Within transition-state theory on r2SCAN+rVV10, the reaction O-AlMeCl* + NH2 → O-AlCl(CH2)* + NH3 (hydrogen abstraction by a radical; following O-H* + AlMe2Cl → O-AlMeCl* + CH4; the grafted Al is bonded to one O and one OH of the surface) on α-cristobalite SiO2(101) with 4.9 single silanols per nm² (1.63 nm² cell) (remark: not checked against measurements; a lower path may exist; depends by tenths of an eV on whether the radical is hydrogen-bonded; depends on whether the radical takes a hydrogen bond) is found to have a decadic logarithm of the rate of passage over the barrier (s⁻¹ per empty site) starting from gas at 1 Torr and 100 °C of 1.3, a decadic logarithm of the rate of passage over the barrier (s⁻¹ per empty site) starting from gas at 1 Torr and 200 °C of 1.7, a decadic logarithm of the rate of passage over the barrier (s⁻¹ per empty site) starting from gas at 1 Torr and 300 °C of 2.0, a decadic logarithm of the rate of passage over the barrier (s⁻¹ per empty site) starting from gas at 1 Torr and 400 °C of 2.2 and a base-10 logarithm of the forward reaction rate constant (s⁻¹) from the adsorbed complex at 100 °C of 7.4.